Formula, Space group, System, Method, Remark, Density of states within about 0.4 eV of the Fermi level [states/eV per atom]
Mg2Pd3Sn2, R3m, -, SCAN, -, 0.364
AgCa2Cu3Sn4, #21, "Ca-site Y (Y_Ca), 1 in 6", vdW-DF, doubtful, 0.377
Hf6NO, #163, "Hf-site Zr (Zr_Hf), 8.33% Zr", PBEsol, -, 0.559
La2Nb2O5S2, #139, -, WC, -, 0.358
Au8Li3, #12, -, vdW-DF-cx, -, 0.253
HfNbO4, #113, -, WC, -, 0.567
Au3Ca4Zn, #25, -, OFR2, -, 0.584
AlPt4Sr2Zn3, #115, "Pt-site Cu (Cu_Pt) (site 2 of 3), 25% Cu", vdW-DF3-opt2, -, 0.417
LaPd6Si4, #187, "Si-site Bi (Bi_Si) (9-fold site), 1 in 12", r2SCAN+SOC, -, 0.431
Ca2NiAuN, P4/mmm, "neutral Au-on-Ni antisite, 30-atom cell", PBEsol, -, 0.481
Rh5Sr2Zn5, #47, -, AM05, -, 0.632
Cu2Ga2ScY, #164, "Ga-site Pb (Pb_Ga), 1 in 12", PBEsol, -, 0.566